Al3GaO4 (space group C2) by vdW-DF (remark: doubtful) -> mean electron effective mass 0.95 m_e
rhombohedral Ir4Sb4SeS3 (space group No. 146) by DFT (PBEsol) -> volume 19 Å³/atom
Ba2La2O5 (space group P21/c), +0.75% biaxial strain in the (001) plane by PBE0 -> calculated smallest direct gap 6.044 eV
MgSnF6 (space group R-3) by PBEsol+D3 (remark: doubtful: it relaxed to a cell whose proportions differ from the given one's by over 8%) -> shear modulus (Hill average) 34.26 GPa, Young's modulus (Hill average) 83.02 GPa, elastic constant C11 81.12 GPa, elastic constant C12 11.56 GPa, elastic constant C13 41.17 GPa